r²SCAN predicts that LaTiN2 (space group Pmmn) has a bulk modulus B0 of 170 GPa. r²SCAN predicts that Zn4BeS5 (space group I-4m2) has a bulk modulus B0 of 82 GPa. r²SCAN predicts that Y2Zn2Te (space group R-3m) has a bulk modulus B0 of 66 GPa. r2SCAN+rVV10 gives BaTe3 (space group P-421m) a bulk modulus B0 of 29 GPa.